Computed values

## amorphous Ta$_{2}$O$_{5}$ with 4.7 OH/nm², reaction O-H* + Ru(acac)3 → O-Ru(acac)2* + Hacac (Ru(acac)3 = tris(acetylacetonato)ruthenium), 1.27 nm² cell
r2SCAN+rVV10 results
remark: this method missed its lab check on barriers; crowded by its periodic images; one patch of a glass that a learned potential made; the slab has a lower form
activation energy from the adsorbed state: 1.73 eV
apparent activation energy relative to the separated reactants: -0.20 eV

## the fifth intermediate in the aqueous cleavage of the Si-O bond of Si(NH2)2(OH)-OSiH3 (a cluster model of silicon oxynitride) by HF with H3O⁺, 3 further explicit waters, etchant at 1 mol/L, its parts already together, associative path; at this point: adduct
ωB97M-V/SMD//B3LYP-D4 results
Wiberg bond order between the central Si and the leaving O: 0.41
IAO atomic charge at the Si centre: 1.84 e
IAO charge on the leaving O: -0.85 e
Wiberg bond index of the newly formed Si–F bond: 0.49

## α-quartz SiO2(0001) with 9.7 geminal silanols per nm², etch step (*O)SiF3 + PF5(g) → *OPF4 + SiF4(g) (PF5 breaking the last Si-O back bond; once the site has reacted with 1 HF), 1.44 nm² cell
HSE06-D3(BJ)//r2SCAN+rVV10 results
remark: not checked against measurements; includes a rearrangement after desorption; other bonds change too
desorption energy of the gas-phase product: -2.10 eV

## c-Si, interstitial Mn atom
r2SCAN with HSE06 band edges results
remark: a lower state may be missing; a charge may not be stable
most positive thermodynamically stable charge state: 2 e

## BOC(CF$_{3}$)(CHC(CF$_{3}$)(O))/Ru(0001)
RPBE//rev-vdW-DF2 results
remark: the same calculation in rev-vdW-DF2 missed its lab check
formation energy relative to BH$_{3}$(g), H$_{2}$O(g), CH$_{4}$(g), HF(g) and H$_{2}$(g): 9.91 eV

## surface reaction RuH$_{2}$(PF$_{3}$)$_{4}$_ads → RuH$_{2}$(PF$_{3}$)$_{3}$_ads + PF$_{3}$_ads on RuAl(100), Al termination
harmonic transition-state theory on optB88-vdW//rev-vdW-DF2 results
remark: the same calculation in rev-vdW-DF2 missed its lab check on barriers; only an estimate, as no saddle converged
log10 k$_{fwd}$ (s⁻¹) at 200 °C: 13.0
log10 k$_{fwd}$ (s⁻¹) at 300 °C: 13.1
log10 k$_{fwd}$ (s⁻¹) at 400 °C: 13.1
base-10 logarithm of the reactive sticking coefficient at 300 °C: 0.0

## product complex of the gas-phase ligand exchange Nb((CH3)3CN)(N(CH3)2)3 + AlH3 → NbH((CH3)3CN)(N(CH3)2)2 + AlH2(N(CH3)2), singlet
r2SCAN-D4//ωB97X-D3(BJ) results
remark: not checked against measurements
relative enthalpy ΔH at 298 K (isolated reactants taken as zero): -186.0 kJ/mol

## N2H4 adsorbed on hydroxylated α-Al2O3(0001), with 15.3 bridging OH per nm², coverage 0.73 per nm², intact
r2SCAN+rVV10 results
min. d(H···O), H-bond with the adsorbed molecule's N-H as the donor: 1.91 Å
largest change in N-H bond length on adsorption: 0.010 Å
maximum adsorption-induced N–N bond length change: -0.001 Å